DFT results

amorphous SiO₂ with 4.1 OH/nm², H2 adsorbed on a full inhibitor layer of butyl(dimethylamino)dimethylsilane (bound by SiMe2(nBu)(NMe2) + H* → SiC6H15* + C2H7N; 2.1 per nm²), 1.45 nm² cell, gas at 10 Pa by transition-state theory on rev-vdW-DF2//r2SCAN+rVV10 (remark: r2SCAN+rVV10 missed its lab check on layers' densities and losses; one patch of a glass that a learned potential made; the slab has a lower form) -> log10 of the equilibrium site occupancy (fraction of sites) by the intact molecule at 250 °C, neglecting reactions -9.7
amorphous Al2O3 with 7.2 OH per nm², GaCl3 adsorbed on a full inhibitor layer of aniline (bound by aniline + OH* → C6H6N* + H2O; 4.5 per nm²), less one molecule per cell,, 1.11 nm² cell by HSE06-D3(BJ)//r2SCAN+rVV10 (remark: not checked against measurements; it binds more strongly between the inhibitors; one patch of a glass that a learned potential made; the slab has a lower form) -> molecular adsorption energy (negative if bound) -1.25 eV
bare TiN(100) slab, reaction [C2H5S2]* + Ru(tmm)(CO)3 → [C2H5S2]Ru(tmm)(CO)2* + CO (Ru(tmm)(CO)3 = tricarbonyl(trimethylenemethane)ruthenium) at a full inhibitor layer of 1,2-ethanedithiol (bound by ethanedithiol → C2H5S2* + ½ H2; 3.4 per nm²), 1.78 nm² cell by r2SCAN+rVV10 (remark: not checked against measurements; an unconfirmed saddle; its electronic state is in doubt; the reference layer relaxed to a lower form) -> energy of the transition state with respect to the separated reactants 1.17 eV, surface reaction barrier starting from the adsorbed state 1.69 eV
bare Pt(111) slab, reaction C2H3O2* → CH3* + CO2 at a full inhibitor layer of acetic acid (bound by AcOH → C2H3O2* + ½ H2; 7.2 per nm²), 1.67 nm² cell by transition-state theory on r2SCAN+rVV10 (remark: this method missed its lab check on layers' densities and losses; a higher saddle may lie on the way) -> Arrhenius activation energy of the forward reaction at 250 °C 2.46 eV, log10 of the forward Arrhenius prefactor in s⁻¹ at 250 °C 13.4, log10[k₊ (s⁻¹)] for the forward reaction at 250 °C -10.2, base-10 logarithm of the reverse rate coefficient in s⁻¹ at 250 °C -9.2
amorphous HfO₂ with 6.7 OH/nm², reaction C6H6N* + H2O → aniline + OH* at a full inhibitor layer of aniline (bound by aniline + OH* → C6H6N* + H2O; 4.2 per nm²), 1.19 nm² cell, gas at 10 Pa by transition-state theory on optB88-vdW//r2SCAN+rVV10 (remark: r2SCAN+rVV10 missed its lab check on layers' densities and losses; a higher saddle may lie on the way; one patch of a glass that a learned potential made; the loss may only thin the layer) -> log10 of the net turnover frequency in s⁻¹ at 150 °C, neglecting competing reactions 3.6, log10 of the net turnover frequency in s⁻¹ at 250 °C, neglecting competing reactions 3.0, log10 of the net turnover frequency in s⁻¹ at 350 °C, neglecting competing reactions 2.7, log10 of the net turnover frequency in s⁻¹ at 450 °C, neglecting competing reactions 2.4
bare Ru(10-10) slab, reaction Hf(NMe2)4 → C8H23HfN4* + H* (by C-H scission; Hf(NMe2)4 = tetrakis(dimethylamido)hafnium) at a full inhibitor layer of (dimethylamino)trimethylsilane (bound by SiMe3(NMe2) → SiC5H14N* + ½ H2; 2.2 per nm²), less one molecule per cell,, 0.92 nm² cell, gas at 10 Pa by transition-state theory on rev-vdW-DF2//r2SCAN+rVV10 (remark: not checked against measurements; assumes that the H is carried off; crowded by its periodic images; its electronic state is in doubt; r2SCAN+rVV10's magnetism here may be an artefact; with estimated vibrations) -> log10 of the net turnover frequency in s⁻¹ at 150 °C, neglecting competing reactions 1.6, log10 of the net turnover frequency in s⁻¹ at 250 °C, neglecting competing reactions -0.1, log10 of the net turnover frequency in s⁻¹ at 350 °C, neglecting competing reactions -1.1
bare Mo(110) slab, reaction MoCl5 → MoCl4* + Cl* at a full inhibitor layer of butyltrihydroxysilane (bound by Si(nBu)(OH)3 → SiC4H11O3* + ½ H2; 5.2 per nm²), 1.54 nm² cell by optB88-vdW//r2SCAN+rVV10 (remark: not checked against measurements; includes a rearrangement of the surface; other bonds change too; the inhibitors move aside, over an unknown barrier; the reference layer relaxed to a lower form) -> adsorbed-product state energy with respect to the isolated reactants 0.63 eV
bare W(110), reaction Hf(NMe2)4 → C8H23HfN4* + H* (by C-H scission; Hf(NMe2)4 = tetrakis(dimethylamido)hafnium) at a full inhibitor layer of (tert-butyl)(dimethylamino)dimethylsilane (bound by SiMe2(tBu)(NMe2) → SiC8H20N* + ½ H2; 2.0 per nm²), 1.48 nm² cell by r2SCAN+rVV10 (remark: not checked against measurements; the inhibitors move aside, over an unknown barrier) -> energy of the transition state with respect to the separated reactants 1.66 eV, surface reaction barrier starting from the adsorbed state 2.41 eV, increase in TS energy caused by the inhibitor, relative to the uninhibited surface, each at its best site 5.28 eV
bare Ta(110), HfCl4 adsorbed on a full inhibitor layer of aniline (bound by aniline → C6H6N* + ½ H2; 2.4 per nm²), less one molecule per cell,, 1.23 nm² cell, gas at 10 Pa by transition-state theory on r2SCAN+rVV10 (remark: not checked against measurements; with estimated vibrations) -> log10 of the equilibrium site occupancy (fraction of sites) by the intact molecule at 250 °C, neglecting reactions 0.0
Cu₂O(100) surface with 5.6 bridging OH per nm² (a model of copper's native oxide), on which O-H* + MoOCl₄ has given O-MoOCl₃* + HCl, carrying that product, H2 adsorbed, 1.43 nm² cell by HSE06-D3(BJ)//r2SCAN+rVV10 (remark: not checked against measurements; its electronic state is in doubt; the precursor's own reaction is doubtful) -> molecular adsorption energy (negative if bound) -0.12 eV
bare NiAl(110) slab, reaction Hf(MeCp)2Me(OMe) → C14H19HfO* + H* (by C-H scission; Hf(MeCp)2Me(OMe) = methoxo(methyl)bis(methylcyclopentadienyl)hafnium), 0.92 nm² cell, gas at 10 Pa by transition-state theory on r2SCAN+rVV10 (remark: this method missed its lab check on sticking probabilities; assumes that the H is carried off) -> log10 of the net turnover frequency in s⁻¹ at 150 °C, neglecting competing reactions 0.1, log10 of the net turnover frequency in s⁻¹ at 250 °C, neglecting competing reactions -0.6, log10 of the net turnover frequency in s⁻¹ at 350 °C, neglecting competing reactions -1.0, log10 of the net turnover frequency in s⁻¹ at 450 °C, neglecting competing reactions -1.3
disordered RuO2 layer on Ru(0001), with 3.8 OH per nm² (a model of ruthenium's native oxide), HfCl4 adsorbed on a full inhibitor layer of 3-hexyne (bound by hexyne → C6H10*; 0.6 per nm²), 1.57 nm² cell by r2SCAN+rVV10 (remark: not checked against measurements; one patch of a glass that a learned potential made) -> molecular adsorption energy (negative if bound) -2.81 eV
wurtzite CoO(0001) with 5.7 bridging OH per nm² (a model of cobalt's native oxide), carrying the product of O-H* + Mo(NtBu)2(NMe2)2 → O-Mo(NtBu)2(NMe2)* + HNMe2, reaction Mo(NtBu)2(NMe2)* + H2 → MoH(NtBu)(NHtBu)(NMe2)*, 1.40 nm² cell by r2SCAN+rVV10 (remark: not checked against measurements; the reference surface relaxed to a lower form) -> surface reaction barrier starting from the adsorbed state 0.98 eV, energy of the transition state with respect to the separated reactants 0.91 eV, adsorbed-product state energy with respect to the isolated reactants -0.32 eV
adsorbate-free Cu(111) against model SiOCH (methylated a-SiO₂, 2.8 Si-bound CH₃ and 1.4 OH per square nanometre), initial uptake of Si(NCO)4 with no inhibitor, precursor at 10 Pa by transition-state theory on r2SCAN+rVV10 (no better than guessing on published processes) (remark: this method missed its lab check on sticking probabilities; first steps on ideal surfaces, not a film's selectivity; one patch of a glass that a learned potential made; the slab may have a lower form; this approach missed its lab check on selectivity; uptake on Cu(111) may be too high) -> log10 uptake rate on Cu(111) minus log10 uptake rate on SiOCH at 150 °C 3.3, log10 uptake rate on Cu(111) minus log10 uptake rate on SiOCH at 250 °C 2.6
bare Cu(111) slab, reaction [C2F3O2]* + HfCl4 → Cl* + [C2F3O2]HfCl3* at a full inhibitor layer of CF3COOH (bound by CF3COOH → C2O2F3* + ½ H2; 6.1 per nm²), less one molecule per cell,, 1.48 nm² cell, gas at 10 Pa by transition-state theory on rev-vdW-DF2//r2SCAN+rVV10 (remark: not checked against measurements; from a constrained structure, not a true saddle; the top may be a constrained point on the way into the layer; with estimated vibrations) -> log10(k/s⁻¹) from the adsorbed state at 250 °C 7.1
amorphous WO3 with 4.1 OH per nm² (a model of tungsten's native oxide), carrying the product of MoF6 → MoF5* + F*, reaction MoF5* + H2 → MoHF4* + HF, 1.46 nm² cell by HSE06-D3(BJ)//r2SCAN+rVV10 (remark: not checked against measurements; a higher saddle may lie on the way; an unconfirmed saddle; one patch of a glass that a learned potential made; the precursor's own reaction is doubtful) -> surface reaction barrier starting from the adsorbed state 1.58 eV, energy of the transition state with respect to the separated reactants 1.46 eV
bare cubic TaN(100), distorted, pyridine adsorbed, 1.54 nm² cell by transition-state theory on optB88-vdW//r2SCAN+rVV10 (remark: not checked against measurements; a structure isn't fully relaxed; its electronic state is in doubt; the ideal slab's distortion is peculiar to this cell) -> kB T² d ln k_des/dT for molecular desorption at 250 °C 2.23 eV, lg(k_des/s⁻¹), molecular desorption, T = 150 °C -8.0, lg(k_des/s⁻¹), molecular desorption, T = 250 °C -2.9, lg(k_des/s⁻¹), molecular desorption, T = 350 °C 0.5, lg(k_des/s⁻¹), molecular desorption, T = 450 °C 3.0
amorphous MoO₃ with 4.1 OH/nm² (model of the native oxide on Mo), reaction O-H* + Ru(cymene)(chd) → O-Ru(cymene)(chd·H)* (Ru(cymene)(chd) = (1,3-cyclohexadiene)(p-cymene)ruthenium), 1.46 nm² cell by optB88-vdW//r2SCAN+rVV10 (remark: r2SCAN+rVV10 missed its lab check on barriers; a lower path may exist; from a constrained structure, not a true saddle; one patch of a glass that a learned potential made) -> surface reaction barrier starting from the adsorbed state 1.23 eV, energy of the transition state with respect to the separated reactants -0.90 eV
product state of O-H* + RuCpEt(CO)2 → O-Ru(C₅H₅)(CO)₂* + C₂H₆ on amorphous Ta₂O₅ with 4.7 OH per nm², reaction Ru(C5H5)(CO)2* + H2 → RuH(CO)2* + CpH, 1.27 nm² cell by ωB97M-V//r2SCAN+rVV10 (remark: not checked against measurements; a higher saddle may lie on the way; one patch of a glass that a learned potential made; the slab has a lower form) -> surface reaction barrier starting from the adsorbed state 1.35 eV, energy of the transition state with respect to the separated reactants 1.25 eV
hydroxylated hexagonal La2O3(0001), with 10.0 OH per nm², tricarbonyl(trimethylenemethane)ruthenium adsorbed, 1.20 nm² cell, gas at 10 Pa by transition-state theory on r2SCAN+rVV10 (remark: not checked against measurements; includes a rearrangement of the surface; the slab has a lower form; the surface has many forms, and lower ones may exist) -> log10 of the equilibrium site occupancy (fraction of sites) by the intact molecule at 250 °C, neglecting reactions -6.7
silicon (100)-(2×1) surface in which every dimer carries one NH₂ group and one hydrogen atom (NH₂ always on the same side of the row), reaction [C4H9S]* + HfCl4 → Cl* + [C4H9S]HfCl3 at a full inhibitor layer of butanethiol (bound by BuSH + NH2* → C4H9S* + NH3; 3.4 per nm²), less one molecule per cell,, 1.18 nm² cell by r2SCAN+rVV10 (remark: an unconfirmed saddle) -> length of the reacting Hf–S bond in the transition-state structure 2.58 angstrom, length of the reacting Cl–Si bond in the transition-state structure 2.31 angstrom, length of the reacting Hf–Cl bond in the transition-state structure 2.70 angstrom, length of the reacting S–Si bond in the transition-state structure 2.73 angstrom
2×1-reconstructed Ge(100) with both atoms of each dimer terminated by one H apiece, reaction Ge-H* + Si2H6 → Ge-SiH3* + SiH4, 1.28 nm² cell by rev-vdW-DF2//r2SCAN+rVV10 (remark: not checked against measurements; other bonds change too) -> adsorbed-product state energy with respect to the isolated reactants -0.58 eV, reaction energy to the fully separated products, referenced to the separated reactants -0.44 eV, reaction energy for desorption of the gaseous product 0.13 eV